DFT results

With DFT (PBE), we obtain for a 2D sheet of epsilon-GaTe (layer count 2) a VBM depth below vacuum of 4.88 eV. Experiment gives GaTe (C2/m) an ionisation energy of 4.95 eV.